Simulation summary

crystal & symmetry & system & method & calculated VBM–CBM gap [eV] \\
\hline
Mg2SeTe & P3m1 & at 3 GPa & revPBE0 & 3.52 \\